Simulation summary

La on Hf's site in a stack of monoclinic HfO2(010) between TiN(001) electrodes with 7.5 more O per nm², 3.0 Å from the electrode's outer plane at interface 1, in the monoclinic HfO2, at a site bonded to 7 O, 9.4×10¹³ per cm² | r2SCAN meta-GGA (remark: one site in one model; includes another atom's leaving its site; includes a wider rearrangement of the stack; only its sign was checked against measurements) | ΔΦ_B,n (> 0 when the effective work function increases): 0.26 eV
dissociation step *CH2C(C)O → *CH2CO + *C on the (10-15) facet of Ru | harmonic transition-state theory on rev-vdW-DF2 (remark: this method missed its lab check on barriers) | log10 of the forward rate coefficient in s⁻¹ at 200 °C: -1.5 | log10 of the forward rate coefficient in s⁻¹ at 300 °C: 1.2 | log10 of the forward rate coefficient in s⁻¹ at 400 °C: 3.1 | common logarithm of the rate constant of the back reaction in s⁻¹ per site, at 300 °C and unit coverages: 5.4
solid Ti(C9H18N2O)2 (C9H18N2O has SMILES CC1(C)C[N-]CCOCC[N-]C1), molecular crystal, space group P21/c, 4 formula units per primitive cell, hypothetical packing copied from the Zr analogue | r2SCAN+rVV10//rev-vdW-DF2 (remark: the same calculation in rev-vdW-DF2 missed its lab check on differences between like compounds) | ΔE_sub (static, no vibrations): 145.6 kJ/mol | molar enthalpy of sublimation at T = 298 K, taken as the electronic sublimation energy minus 2RT: 140.6 kJ/mol
H-terminated Si(001)-(2×1) with nonrebonded SB steps, reaction AsH3(g) + H* → AsH2* + H2(g) (exchange with a surface group; the two bonds swap partners) at a surface Si atom at a step's edge, 4.73 nm² cell | ωB97M-V//r2SCAN+rVV10 (remark: not checked against measurements) | reactant adsorption energy (negative if bound): -0.28 eV | energy change on going from the separated reactants to the separated products: -0.27 eV | energy change from separated reactants to products still adsorbed on the surface: -0.31 eV | product desorption energy: 0.04 eV
wurtzite AlN doped with 50% Sc on the cation sites, (0001) film at 0% biaxial strain, one quasi-random Al24Sc24N48 cell, uniform polarization reversal through the layered hexagonal structure | r2SCAN meta-GGA | spontaneous polarisation along c, taken as half the switched charge: 86.4 μC cm⁻²
clean (0001) surface of β-Si3N4, surface N atom (bonded to 2 Si, and to S of the adsorbate; 0.2 Å below the adsorbate-free surface's top heavy atom) beside reacted EtSH (split into C2H5S (on N and Si) and H (on Si)), coverage 0.67 per nm² | r2SCAN+rVV10 (remark: the surface is metastable, as it has a lower form; other products may be lower) | internuclear distance of the nitrogen-silicon bond: 1.77 Å | nitrogen–sulfur bond distance to the adsorbate: 1.69 Å
pair of neutral Sc and W atoms in vacuum, lowest electronic state found, spin-unrestricted | scalar-relativistic CCSD(T) (remark: unlike r2SCAN's) | net number of unpaired electrons at 1.6 Å: 3
an isolated pair of neutral Cr and Os atoms, lowest electronic state found, classical scattering by the repulsive part of the potential, by centre-of-mass energy | scalar-relativistic CCSD(T) (remark: not checked against measurements; less sure, as one determinant describes the pair poorly) | diffusion cross section at 100 eV: 3.90 Å² | diffusion cross section at 300 eV: 2.60 Å² | diffusion cross section at 1000 eV: 1.53 Å² | diffusion cross section at 3000 eV: 0.843 Å²